First-principles data

compound; space group; case; functional; remark; result
LaAgGeTe3; P21/m; -; r2SCAN+rVV10; -; specific heat at constant volume at 298 K 0.209 J/(g K)
SnNb3S6; #182; -; r2SCAN + SOC; The undoped crystal's own electrons and holes change the coefficient by 10 μV/K or more up to 10²¹ per cm³ at 300 K, up to 10²¹ at 600 K and up to 10²¹ at 900 K, and the second set's often at heavier doping and lower temperature too. Those values hang on the overlap, and on giving electrons and holes the same relaxation time. r2SCAN can close a real gap. HSE06 gives these bands no gap; "undoped electrical conductivity over relaxation time at 300 K 100 ×10¹⁸ per Ω m s; undoped electrical conductivity over relaxation time at 600 K 100 ×10¹⁸ per Ω m s; undoped electrical conductivity over relaxation time at 900 K 97 ×10¹⁸ per Ω m s"
Cu4FeGe2S7; #5; -; DFT-HSE06; -; "optical permittivity ε_opt 7.53; refractive index (RI) 2.74; birefringence Δn 0.054; normal-incidence reflectivity from ε∞ 0.217; αe 42.0 Å³ per formula unit"
InGeS3; C2/m; holes; r2SCAN + SOC; The undoped crystal's own electrons and holes change the coefficient by 10 μV/K or more up to 10¹⁹ per cm³ at 900 K, and the second set's often at heavier doping and lower temperature too. Those values hang on the gap, and on giving electrons and holes the same relaxation time. r2SCAN usually makes a gap too narrow. HSE06 gives these bands a gap of 1.41 eV; "Seebeck coefficient α for a doping density of 1e+18/cm³ at 300 K 614 μV K⁻¹; Seebeck coefficient α for a doping density of 1e+19/cm³ at 300 K 416 μV K⁻¹; Seebeck coefficient α for a doping density of 1e+20/cm³ at 300 K 225 μV K⁻¹; Seebeck coefficient α for a doping density of 1e+21/cm³ at 300 K 56 μV K⁻¹"